Simulation summary

CO$_2$ phase I, under 2 GPa / HSEsol (remark: doubtful) / hole mass (harmonic mean over directions): 3.820 m_e
rhombohedral TiInBr$_6$ (R-3) / r2SCAN / elastic constant C33: 55.00 GPa / elastic constant C44: 22.29 GPa / Poisson's ratio (Hill average): 0.209 / longitudinal speed of sound in a polycrystal: 3.215 km/s / transverse speed of sound in a polycrystal: 1.949 km/s / elastic Debye temperature: 209.6 K
monoclinic Fe$_2$S$_3$N (Pm) / HSE06 / net magnetic moment: 0.2 μB per atom
Zr4TiCrN6 (C2/m) / HSE06 / density of states within about 0.4 eV of the Fermi level: 0.213 states/eV per atom / spin polarisation near the Fermi level: -20.96 % / largest spin moment on one atom: 2.088 μB
antiperovskite Ba$_3$SnO (Pm-3m), biaxial ε$_∥$ = -3%, (001) plane / PBEsol / calculated band gap: 0.0 eV
trigonal Nb$_2$WS$_4$Te$_2$ (P3m1) / rev-vdW-DF2 / formation energy: -0.8 eV per atom
CuPd4Se (C2/m) / MACE-MPA-0 (machine-learned potential) / volume: 15 Å³ per atom
SnSi4C (P3m1), -2% biaxial strain in the (0001) plane / HSE06 / calculated band gap: 0.0 eV
orthorhombic CTe$_2$ (Pbcn), under 1.5 GPa / HSE06+D3 / longest distance from C to its first shell of neighbours: 1.895 Å / change in volume: -20.43 %
delafossite AgAlO$_2$ (R-3m), +0.75% uniaxial strain parallel to [11-20] / PBEsol / onset of strong absorption (10 per μm): 2.877 eV / reflectance at 589 nm: 21.59 % / refractive index at 589 nm: 2.736 / extinction coefficient at 589 nm: 0.000 / refractive index at 193 nm: 0.934 / extinction coefficient at 193 nm: 0.842
orthorhombic ScPt$_2$Sn (Cmcm) / MACE-MPA-0 (machine-learned potential) / formation energy: -0.9 eV per atom
hexagonal ZnNi$_5$ (P-62m) / PBEsol / density of states within about 0.2 eV of the Fermi level: 1.479 states/eV per atom / spin polarisation near the Fermi level: -67.11 % / largest spin moment on one atom: 0.428 μB / energy relative to the Cmmm structure: 23.47 meV/atom